{"compound": "bare Cu(111)", "system": "reaction Hthd → C11H19O2* + H* (by C-H scission; Hthd = 2,2,6,6-tetramethyl-3,5-heptanedione (enol)), 1.48 nm² cell", "method": "rev-vdW-DF2//r2SCAN+rVV10", "remark": "not checked against measurements", "reaction energy from the separated reactants to the adsorbed products [eV]": 0.19}
{"compound": "the reaction Ru(acac)3* + H* → Ru(acac)2* + Hacac* on Ru(10-11)", "system": "Hacac: acetylacetone (enol), acac: acetylacetonate", "method": "optB88-vdW//rev-vdW-DF2", "remark": "this method puts whole depositions too far uphill; close to its periodic image, so may depend on the cell's size", "Δ_rE for separately adsorbed species [eV]": 0.17}
{"compound": "disordered RuO₂ layer on Ru(0001), with 3.8 OH per nm² (a model of ruthenium's native oxide)", "system": "reaction [C2H3O2]* + Hf(NMe2)4 → NMe2* + [C2H3O2]Hf(NMe2)3* (Hf(NMe2)4 = tetrakis(dimethylamido)hafnium) at a full inhibitor layer of acetic acid (bound by AcOH + OH* → C2H3O2* + H2O; 3.8 per nm²), 1.57 nm² cell", "method": "r2SCAN+rVV10", "remark": "not checked against measurements; one patch of a glass that a learned potential made; other bonds change too", "reaction energy from the separated reactants to the adsorbed products [eV]": -1.67}
{"compound": "the reaction SiH2SiH2* → 2 SiH2* on Si-terminated Mo5Si3(110)", "method": "r2SCAN+rVV10//rev-vdW-DF2", "remark": "not checked against measurements", "Δ_rE for separately adsorbed species [eV]": -0.02}
{"compound": "amorphous HfO₂ with 6.7 OH/nm²", "system": "reaction [C4H4N]* + Hf(NMe2)4 → NMe2* + [C4H4N]Hf(NMe2)3 (Hf(NMe2)4 = tetrakis(dimethylamido)hafnium) at a full inhibitor layer of pyrrole (bound by pyrrole + OH* → C4H4N* + H2O; 3.3 per nm²), 1.19 nm² cell", "method": "rev-vdW-DF2//r2SCAN+rVV10", "remark": "not checked against measurements; one patch of a glass that a learned potential made; other bonds change too", "reaction energy between isolated reactants and isolated products [eV]": 0.13}
{"compound": "surface reaction Ni(CH₂CHCH₂)₂_ads → Ni(CH₂CHCH₂)(CH₂CHCH)_ads + H_ads on NiAl(110), Al/Ni termination", "method": "rev-vdW-DF2", "remark": "this method puts whole depositions too far uphill", "Δ_rE for separately adsorbed species [eV]": -0.47}
{"compound": "Re(0001) with 1.0 O/nm² on the terrace", "system": "etch step *ReO + *O → ReO2(g) (the Re is an adatom, and takes O from the terrace), 1.05 nm² cell", "method": "r2SCAN+rVV10", "remark": "not checked against measurements; the open-shell product is less sure", "ΔE_rxn (to separated products) [eV]": 5.83, "desorption energy of the product molecule [eV]": 5.47, "energy cost of releasing the gaseous product from its lowest adsorbed form found [eV]": 5.98}
{"compound": "dissociation of adsorbed H₂ into 2 H adatoms on Ir(111) with CH₂CHCH₂ preadsorbed at 1.9 nm⁻²", "system": "1.03 nm² cell", "method": "r2SCAN+rVV10//rev-vdW-DF2", "remark": "not checked against measurements", "Δ_rE for separately adsorbed species [eV]": -1.02}